At the GGA-PBEsol level, Rb6H4ClF (C2/m) (on the lattice of K6H4ClF) shows a CBM effective mass of 0.54 m₀.

According to r²SCAN, HfAl2ZnN4 (I-42m) has a CBM effective mass of 0.49 m₀.

According to SOGGA, TaLaPb2O6 (R-3) has a CBM effective mass of 0.46 m₀.

At the r²SCAN level, wurtzite-derived ZnSiN2 (+3% shear strain between [001] and [100]) shows a CBM effective mass of 0.34 m₀.

According to MVS, Ga4B3P7 (R3) has a CBM effective mass of 0.32 m₀.

When CdTe (F-43m) is measured, the electron mass is 0.11 m_e (density-of-states). At the MVS level, CdTe (P42/mnm) shows a CBM effective mass of 0.18 m₀.

At the r²SCAN level, Zn3Mg4O7 (R3m) (-3% biaxial strain in the (11-20) plane) shows a CBM effective mass of 0.38 m₀.

At the r²SCAN level, Al2Ga2NP3 (P3m1) shows a CBM effective mass of 0.19 m₀.

According to r²SCAN, Ti2YLiO6 (R3) (+1% uniaxial strain along [11-20]) (remark: doubtful) has a CBM effective mass of 1.93 m₀.

At the GGA-PBEsol level, PbIn2CaCl6 (R3) shows a CBM effective mass of 1.52 m₀.

At the HSE level, H4Hg2N2BrCl (Pmm2) (+2.4% biaxial strain in the (001) plane, other dimensions held) shows a CBM effective mass of 0.48 m₀.

At the vdW-DF-C09 level, CCl3F3Si (C2/m) shows a CBM effective mass of 2.30 m₀.